Calculations on [Co(H3SiO4)(H2O)5]2+ in water (octahedral, singlet, ligand bound by 1 O, protonated at O ×3; ligand, in any protonation state: silicate) with B3LYP-D4/C-PCM with 12 explicit outer waters yield a mean bond length from Co to the ligand's O of 1.855 Å, a mean bond length from Co to water of 1.937 Å, a number of hydrogen bonds donated to the outer waters of 11 and a number of hydrogen bonds accepted from the outer waters of 3.